According to r2SCAN+D3(BJ), CH₇P₇O₄ (Pc) (under biaxial strain of +1% in the (100) plane) has a me* of 2.45 m0.
According to PBEsol+D3(BJ), CH₄N₂Se (Pmc2₁) (in the unit cell of CH₄N₂S) (remark: doubtful: a control may not isolate what it is meant to, or may not be quite as described) has a me* of 1.34 m0.
According to MS2, Cs₂HI (P4/mbm) (under biaxial strain of +0.5% in the (001) plane) has a me* of 0.70 m0.
According to DFT-HSE06, Cu₂HgSiS₄ (I-42m) (at 8 gigapascals) has a me* of 0.24 m0.
According to TASK, ordered Cd₀.₈Zn₀.₂S₀.₈Te₀.₂ (Imm2) has a me* of 0.20 m0.
At the M11-L level, α-cristobalite GeO2 (P41212) (-2.4% uniaxial strain along [110]) shows a me* of 0.46 m0.
According to DFT-r2SCAN, ordered Mg₀.₂₅Cd₀.₂₅Hg₀.₅Se (P-1) (under biaxial strain of +1.2% in the (010) plane) has a me* of 0.32 m0.
At the TPSS level, Na₂BaNb₂O₇ (I4/mmm) shows a me* of 0.41 m0.